Simulation summary

monoclinic HfZrSn₂S₈ in C2/m, biaxial ε_∥ = -1.2%, (001) plane | DFT (PBEsol) | volume per atom: 22 A^3/atom